We ran r²SCAN on Si: the Si(001) surface with 1 C, 1 Si, 1 Sn and 2 H added, structure cb857a and found that its energy relative to the initial configuration is -0.46 eV.